With scalar-relativistic ωB97M-V, we obtain for a free pair of neutral nickel and yttrium atoms (lowest-energy electronic solution found, head-on encounter, energy as E<sub>CM</sub>) (remark: not checked against measurements) a distance of closest approach at 1 eV of 1.696 angstrom, a distance of closest approach at 3 eV of 1.602 angstrom, a distance of closest approach at 10 eV of 1.436 angstrom, a distance of closest approach at 30 eV of 1.243 angstrom, a distance of closest approach at 100 eV of 1.007 angstrom and a distance of closest approach at 300 eV of 0.800 angstrom.